Simulation summary

Crystal & Symmetry & Case & Functional & Formation energy [eV per atom] \\
\hline
Hf$_5$CuTe$_2$ & No. 140 & - & r2SCAN+rVV10 & -0.4 \\
cubic perovskite potassium magnesium fluoride & - & - & HSE & -3.4 \\
Gd3Ni2 & P-4c2 & - & GGA-PBE & -0.2 \\
CsLiHg$_2$Br$_6$ & No. 1 & - & r2SCAN+rVV10 & -1.1 \\
KNaNi2O4 & Cmcm & - & r2SCAN+U & -1.3 \\
LuCuMgTe$_3$ & No. 160 & - & r²SCAN & -0.9 \\
SrMnOF4 & P21 & - & r2SCAN+U & -3.1 \\
K$_2$OsO$_2$Br$_4$ & No. 139 & - & GGA-PBE & -1.1 \\
BaMnZnP2 & P4/nmm & - & r²SCAN & -0.9 \\
RbAu$_3$Tl$_5$ & No. 191 & - & r²SCAN & -0.1 \\
Cs2SrPbSn3 & P21/m & - & r²SCAN & -0.5 \\
K$_3$ZnH$_5$ & No. 140 & - & r²SCAN & -0.3 \\
Rb$_2$PdCr$_9$S$_{16}$ & No. 1 & - & r²SCAN & -1.1 \\
Ca$_2$VBr$_2$Cl$_4$ & No. 12 & - & GGA-PBE & -1.9 \\
YbNiB$_4$ & No. 55 & - & r²SCAN & -0.5 \\
CaSiP2 & I-42d & - & r2SCAN+rVV10 & -0.8 \\
Ca2Rh2In & C2/c & - & r²SCAN & -0.6 \\
VW$_4$GaB$_2$ & No. 140 & - & r²SCAN & -0.3 \\
potassium auride (KAu) & No. 225 & - & GGA-PBE & -0.3 \\
RbTmS$_2$ & No. 166 & - & GGA-PBE & -1.9 \\
BaCaHgAs$_2$ & No. 12 & - & r2SCAN+rVV10 & -1.0 \\
Tl2Cu2SnTe4 & Ibam & no spin & r2SCAN+rVV10 & -0.2 \\
PbCoF$_6$ & No. 148 & - & GGA-PBEsol & -1.9 \\
ThIn & No. 189 & - & r²SCAN & -0.1 \\